Calculated properties

We ran HSE06 on the AlGa2LaPt (1 0 0) surface (Imm2) (4.3 Å thick film) and found that its work function φ is 3.95 eV.
When a slab model of the (11-20) surface of AgHfZn (approximately 9 Å thick) is calculated with HISS, the work function φ is 4.55 eV.
We ran vdW-DF2 on the Hf2PtV (1 1 0) surface (P4/mmm) (6.9 Å thick film) and found that its work function φ is 4.40 eV.
We ran HSE06 on a (001) film of InSn2 (about 7 Å thick, with Pb for the outermost Sn) and found that its work function φ is 3.63 eV.
We ran optPBE-vdW on the (010) surface of Ta11Nb (Cmmm) (13.9 Å film) and found that its work function φ is 4.88 eV.
We ran HSE06 on a slab model of the (100) surface of Pd2Si2Sr (approximately 8 Å thick, with Zn on the outermost Pd sites) and found that its work function φ is 3.79 eV.
When the (10-11) surface of ScFe6Ge6 (P6/mmm) (3.8 Å film) is calculated with PBEsol (remark: not the ground state), the work function φ is 4.53 eV.
When the CuGe2PtSr (1 0 0) surface (I-4m2) (6.4 Å thick film) is calculated with PBEsol, the work function φ is 3.77 eV.
We ran r2SCAN on the AuGaZr (11-20) surface (P-6m2) (4.3 Å thick film) and found that its work function φ is 4.42 eV.
When the Ga4Ge2In3 (10-10) surface (P-62m) (18.8 Å thick film) is calculated with r2SCAN, the work function φ is 4.14 eV.
When the Ag3Cu7 (1 1 0) surface (P4/mmm) (6.0 Å thick film) is calculated with PBEsol, the work function φ is 4.71 eV.
When the AuGa2InLa (1 0 0) surface (Imm2) (4.3 Å thick film) is calculated with r2SCAN, the work function φ is 4.19 eV.